{"formula": "melt-quenched amorphous Si0.91Ca0.09O0.317N1.062", "xc": "r²SCAN with HSE06's shift", "remark": "a learned potential made the glass", "calculated Tauc gap energy E_T [eV]": 4.57, "RI at 633 nm": 1.949}
{"formula": "melt-quenched amorphous 55.5HfO2·15.6Ta2O5·28.9MgO", "xc": "r²SCAN", "remark": "a learned potential made the glass", "static k value": 19.1}